Calculated properties

At the r²SCAN+rVV10 level, Ba(O2)5 (space group P4/mcc) shows an effective density of valence states at 300 K of 7.6e+19 per cm³, a distance to the next valence band of its spin of 0.00 eV and a distance to the valence top of the other spin of 0.43 eV.
According to r²SCAN, CuHgPuO5 (space group C2/c) has an effective density of valence states at 300 K of 2.1e+20 per cm³, a distance to the next valence band of its spin of 0.07 eV and a distance to the valence top of the other spin of 0.49 eV.
At the r²SCAN+rVV10 level, C16H10CuN12 (space group P-1) shows an effective density of valence states at 300 K of 6.6e+20 per cm³, a distance to the next valence band of its spin of 0.00 eV and a distance to the valence top of the other spin of 0.03 eV.
According to r²SCAN+rVV10, Na3PuSb2Te6 (space group C2/m) has an effective density of valence states at 300 K of 3.5e+19 per cm³, a distance to the next valence band of its spin of 0.11 eV and a distance to the valence top of the other spin of 0.20 eV.